Compound; Space group; Method; Remark; Result
La2AsS; P4/mmm; r²SCAN+rVV10; -; "elastic constant (C11) 136 GPa; elastic constant (C12) 75.8 GPa; elastic constant (C13) 24.0 GPa; elastic constant (C33) 194 GPa; elastic constant (C44) 30.1 GPa; elastic constant (C66) 82.0 GPa"
tetragonal Ga1 Rh9 W2; P4/mmm, tetragonal; r2SCAN; -; "elastic constant (C11) 440 GPa; elastic constant (C12) 198 GPa; elastic constant (C13) 200 GPa; elastic constant (C33) 411 GPa; elastic constant (C44) 167 GPa; elastic constant (C66) 196 GPa"
triclinic C12H10Eu2O16; P-1, triclinic; r²SCAN+rVV10; -; "elastic constant (C24) 28.5 GPa; elastic constant (C25) -0.8 GPa; elastic constant (C26) 18.6 GPa; elastic constant (C34) -7.8 GPa; elastic constant (C35) -17.3 GPa; elastic constant (C36) 7.8 GPa"
La3Ir2Cu4; C2/m; r2SCAN; -; "elastic constant (C44) 19.8 GPa; elastic constant (C55) 27.6 GPa; elastic constant (C66) 21.0 GPa; elastic constant (C15) -8.8 GPa; elastic constant (C25) -21.1 GPa; elastic constant (C35) -10.0 GPa"
monoclinic Nb1 O7 Si2 Sr1; C2, monoclinic; r2SCAN; -; "elastic constant (C44) 91.8 GPa; elastic constant (C55) 95.5 GPa; elastic constant (C66) 60.7 GPa; elastic constant (C15) -17.6 GPa; elastic constant (C25) 41.7 GPa; elastic constant (C35) 13.1 GPa"
BS; P-3m1; r²SCAN+rVV10; -; "elastic constant (C11) 312 GPa; elastic constant (C12) 38.6 GPa; elastic constant (C13) 8.6 GPa; elastic constant (C33) 32.8 GPa; elastic constant (C44) 6.3 GPa; elastic constant (C14) -2.8 GPa"
tetragonal In3 Mg1 Pd4; I4/mmm, tetragonal; r2SCAN; -; "elastic constant (C11) 197 GPa; elastic constant (C12) 67.2 GPa; elastic constant (C13) 116 GPa; elastic constant (C33) 151 GPa; elastic constant (C44) 64.1 GPa; elastic constant (C66) 15.9 GPa"
cubic Ag1 Pd2 Te1; Fm-3m, cubic; r2SCAN; -; "elastic constant (C11) 137 GPa; elastic constant (C12) 117 GPa; elastic constant (C44) 41.6 GPa"
monoclinic Ca2 F8 Sr1 Zn1; P2/m, monoclinic; r2SCAN; elastically unstable; elastic constant (C46) 10.9 GPa
Ca3Ni8Ga; R3m; r2SCAN; -; "elastic constant (C11) 167 GPa; elastic constant (C12) 86.6 GPa; elastic constant (C13) 78.9 GPa; elastic constant (C33) 193 GPa; elastic constant (C44) 34.6 GPa; elastic constant (C14) -3.2 GPa"
hexagonal Au1 Ni1 Pt1 Zn3 Zr3; P-6, hexagonal; r2SCAN; -; "elastic constant (C11) 229 GPa; elastic constant (C12) 104 GPa; elastic constant (C13) 123 GPa; elastic constant (C33) 173 GPa; elastic constant (C44) 73.0 GPa"
monoclinic F4 Ti1; C2/c, monoclinic; r²SCAN+rVV10; -; "elastic constant (C11) 44.2 GPa; elastic constant (C12) 4.7 GPa; elastic constant (C13) 17.9 GPa; elastic constant (C22) 31.1 GPa; elastic constant (C23) 15.1 GPa; elastic constant (C33) 40.2 GPa"